Simulation summary

| Formula | Space group | Functional | Volume [Å³/atom] |
|---|---|---|---|
| VS3 | No. 2 | r2SCAN+D3(BJ) | 17.6 |
| RbAg2PS4 | I-42m | optB88-vdW | 23.7 |